Computed values

[the study of doping limits (r2SCAN, against HSE06's band edges)] NdTaO4 (P2/c): p-type dopability limit above the valence band edge = 1.05 eV, E_CBM − E_pin for n-type doping = 0.15 eV
[r2SCAN] Cs2RuO4 (Pnma), (010) surface: surface energy γ = 0.24 J m-2
[r2SCAN] tetragonal HfTi3As2 (I4mm): magnetic moment = 0.00 μB/atom
[r2SCAN+rVV10] orthorhombic BaPd2Ga (Pnma): G = 23 GPa, Young's modulus = 61 GPa